When Cs$_3$MgF$_5$ (001) (P4/mmm) is calculated with DFT (r2SCAN), the ΔE$_{ads}$(H$_2$O) with the XC functional of this run is -0.93 eV.